Calculated properties

Task: estimate the DD-r2SCAN result for gold incorporated on the hafnium sublattice (Au_Hf) in HfZrO4 [No. 7] (spin-polarized, total moment 0 μB at charge state -3 and 1 μB at charge state -4) (remark: it has rearranged away from the named sites; one charge is never the lowest (negative U)).
Answer: (3-/4-) thermodynamic transition level above the valence band edge 5.62 eV and (3-/4-) thermodynamic transition level below the conduction band edge 0.71 eV

Task: estimate the DD-RSH-CAM result for carbon incorporated on the oxygen sublattice (C_O) in zircon-type ZrSiO4.
Answer: (0/-) thermodynamic transition level above the valence band edge 4.51 eV, (0/-) thermodynamic transition level below the conduction band edge 3.49 eV, (-/2-) thermodynamic transition level above the valence band edge 5.44 eV and (-/2-) thermodynamic transition level below the conduction band edge 2.56 eV

Q: What does DD-r2SCAN give for Al on Hf's site next to a vacancy of O in monoclinic HfO2 [P21/c] (on the O site with 3 Hf neighbours at a mean 2.08 Å, net spin 1 μB at charge 0 and 0 μB at charge -1, in a metastable form at charge -1)?
A: The (0/-) thermodynamic transition level above the valence band edge is 5.40 eV and the (0/-) thermodynamic transition level below the conduction band edge is 1.18 eV.

Q: What does HISS give for Al on Ga's site next to Fe on Ga's site in wurtzite GaN [P63mc] (net spin 5 μB at charge 0 and 4 μB at charge -1) (remark: this method missed its lab check)?
A: The (0/-) thermodynamic transition level above the valence band edge is 2.74 eV and the (0/-) thermodynamic transition level below the conduction band edge is 1.32 eV.

Q: What does HISS give for yttrium incorporated on the germanium sublattice (Y_Ge) in rutile GeO2 [No. 136] (spin-polarized, total moment 1 μB at charge state 0 and 0 μB at charge state -1) (remark: this method missed its lab check)?
A: The (0/-) thermodynamic transition level above the valence band edge is 0.92 eV and the (0/-) thermodynamic transition level below the conduction band edge is 4.12 eV.

Task: estimate the DD-r2SCAN result for the chlorine-chlorine pair (Cl_O–Cl_O) in α-Al2O3 [No. 167] (lowest-energy structure taken separately for each charge) (remark: not checked against measurements).
Answer: (2+/0) thermodynamic transition level above the valence band edge 8.49 eV, shift per unit pressure of the (+2/0) defect level measured from the valence band edge, ET − EV 21 meV/GPa and pressure coefficient of EC − ε(+2/0) 29 meV/GPa

Task: estimate the HSE06 result for a platinum interstitial defect (Pt_i) in B-Ta2O5 [No. 15] (remark: not converged with the cell's size; a lower state may be missing; spin-orbit coupling matters here, and is left out; less sure for a partly filled d or f shell; a charge may not be stable; an unsure finite-size correction; the carriers may be the host's own; the host's gap is unsure; this method missed its lab check).
Answer: (6+/5+) thermodynamic transition level above the valence band edge 0.14 eV

Task: estimate the r2SCAN+rVV10 with HSE06 band edges + a hydrogenic model with r2SCAN's band mass result for lithium incorporated on the gallium sublattice (Li_Ga) in GaSb (remark: an unsure finite-size correction; spin-orbit coupling matters here, and is left out).
Answer: (0/-) thermodynamic transition level above the valence band edge 0.02 eV, (0/-) thermodynamic transition level below the conduction band edge 0.86 eV, (-/2-) thermodynamic transition level above the valence band edge 0.06 eV and (-/2-) thermodynamic transition level below the conduction band edge 0.81 eV
Experiment gives GaSb (F-43m) a defect level above the valence band of 0.1 eV (for Li, 300 K, acceptor, electrical measurements).

Q: What does HSE06 give for chromium incorporated on the silicon sublattice (Cr_Si) in orthorhombic Si2N2O [No. 36] (spin-polarized, total moment 3 μB at charge state -3 and 4 μB at charge state -4) (remark: one charge is never the lowest (negative U); the same atoms are lower as another defect; the spin is unsure; an unsure charge correction)?
A: The (3-/4-) thermodynamic transition level above the valence band edge is 6.17 eV and the (3-/4-) thermodynamic transition level below the conduction band edge is 0.43 eV.

Task: estimate the HSE06 result for the gallium-nickel pair (Ga_Si–Ni_i) in Si (lowest-energy structure taken separately for each charge).
Answer: (0/-) thermodynamic transition level above the valence band edge 0.66 eV, shift per unit pressure of the (0/-1) defect level measured from the valence band edge, ET − EV -22 meV/GPa and pressure coefficient of EC − ε(0/-1) 4 meV/GPa

Task: estimate the HSE06 result for the sulfur-vacancy pair (S_O–V_Ga) in monoclinic Ga2O3 (on an Ga site with 4 O neighbours (mean 1.84 Å) and an O site with 4 Ga neighbours (mean 2.01 Å), total moment 1 μB at q = +2 and 0 μB at q = +1, metastable geometry at q = +2 and +1) (remark: it has rearranged away from the named sites; one charge is never the lowest (negative U); the same atoms are lower as another defect).
Answer: (2+/+) thermodynamic transition level above the valence band edge 1.66 eV and (2+/+) thermodynamic transition level below the conduction band edge 2.55 eV

Q: What does DD-RSH-CAM give for a tungsten interstitial defect (W_i) in normal spinel MgAl2O4 (remark: a lower state may be missing; spin-orbit coupling matters here, and is left out; less sure for a partly filled d or f shell; the host's gap may be too wide; this method missed its lab check)?
A: The (2-/3-) thermodynamic transition level above the valence band edge is 8.57 eV and the (2-/3-) thermodynamic transition level below the conduction band edge is 0.66 eV.

Q: What does r2SCAN+rVV10 give for Co substituting for Pd in freestanding pentagonal-structured monolayer PdS2 (remark: such values missed their lab check)?
A: The (0/-) thermodynamic transition level above the valence band edge is 1.84 eV, the (0/-) thermodynamic transition level below the conduction band edge is -0.40 eV and the position of the 0/-1 defect transition level relative to E_vac is -3.92 eV.

Task: estimate the G0W0@r2SCAN + r2SCAN relaxation energies result for a gold interstitial defect (Au_i) in tetragonal MgF2 (remark: a lower state may be missing; spin-orbit coupling matters here, and is left out; less sure for a partly filled d or f shell; an unsure finite-size correction; the host's gap may be too narrow; the guest may have taken a host atom's site; not converged with the cell's size; not checked against measurements).
Answer: (2+/+) thermodynamic transition level above the valence band edge 4.60 eV

Q: What does HISS give for a vacancy of Al in zinc-blende AlAs [F-43m] (net spin 2 μB at charge -1 and 1 μB at charge -2) (remark: the spin is unsure; this method missed its lab check)?
A: The (-/2-) thermodynamic transition level above the valence band edge is 1.29 eV and the (-/2-) thermodynamic transition level below the conduction band edge is 1.09 eV.

Q: What does r²SCAN give for the fluorine-titanium pair (F_O–Ti_Zr) in m-ZrO2 (lowest-energy structure taken separately for each charge) (remark: not checked against measurements)?
A: The (0/-) thermodynamic transition level above the valence band edge is 3.98 eV, the shift per unit pressure of the (0/-1) defect level measured from the valence band edge, ET − EV is 27 meV/GPa and the pressure coefficient of EC − ε(0/-1) is -26 meV/GPa.